polar Pca2_1 Hf$_{0.5}$Zr$_{0.5}$O$_2$(001) slab between the (110) faces of two tungsten electrodes shorted together, 8 cation planes thick, ordered alloy, bcc W strained to fit the film, abrupt single-domain model, polarization counted from cubic fluorite, with Pt in place of the metal of the electrode's first plane at its top interface, polarized toward the top interface, at the interface that the polarization points away from
functional: r2SCAN+rVV10
remark: not checked against measurements; an electrode reconstructed
number of contacts per unit area between film O and electrode W atoms: 18.9 per nm²
shortest contact distance between film O and electrode W atoms: 2.05 angstrom
average O(film)–W(electrode) contact distance: 2.17 angstrom
number of contacts per unit area between film Zr and electrode W atoms: 13.9 per nm²
shortest contact distance between film Zr and electrode W atoms: 2.97 angstrom
average Zr(film)–W(electrode) contact distance: 3.45 angstrom

a shorted capacitor of polar (Pca21) HfO2 (001) between W(110) electrodes, 8 cation planes thick, bcc W strained to fit the film, abrupt single-domain model, polarization counted from cubic fluorite, with 1/2 O removed and 1/2 N added for each outermost cation at its top interface, polarized away from the top interface, at the interface that the polarization points away from
functional: r2SCAN+rVV10
remark: not checked against measurements
number of contacts per unit area between film O and electrode W atoms: 8.9 per nm²
shortest contact distance between film O and electrode W atoms: 2.05 angstrom
average O(film)–W(electrode) contact distance: 2.16 angstrom
number of contacts per unit area between film N and electrode W atoms: 11.5 per nm²
shortest contact distance between film N and electrode W atoms: 2.06 angstrom
average N(film)–W(electrode) contact distance: 2.13 angstrom